First-principles data

At the r2SCAN+rVV10 level, monoclinic I₆K₃Sm (P2₁/c, no. 14) shows a heat of formation of -1.67 eV atom⁻¹.
According to HSE06+D3, trigonal Ca₂H₆Sr (P-3m1, no. 164) has a heat of formation of -0.64 eV atom⁻¹.
According to r2SCAN, tetragonal Al₄FeN₅ (I-4, no. 82) has a heat of formation of -1.26 eV atom⁻¹.
At the r2SCAN level, MgHfSb2O8 (Immm) shows a heat of formation of -2.38 eV atom⁻¹.